Within r²SCAN+U, Al$_2$MoF$_9$ (space group P-3m1) is found to have an E$_{hull}$ of 32 meV/atom and a density of 3.32 g/cc.

Within r²SCAN+U, NiCo$_2$SiO$_4$ (space group Cm) (remark: without LO-TO splitting) is found to have a highest optical phonon frequency at Γ of 929 cm^-1.